compound, symmetry, method, result
AgCrS4Ti, I212121, r²SCAN, avg. Bader charge (Ag) 0.49 e; avg. Bader charge (Cr) 1.41 e; avg. Bader charge (Ti) 1.88 e; avg. Bader charge (S) -0.95 e
Au2CNV4, P-3m1, r²SCAN, avg. Bader charge (V) 1.34 e; avg. Bader charge (Au) -0.88 e; avg. Bader charge (C) -1.83 e; avg. Bader charge (N) -1.77 e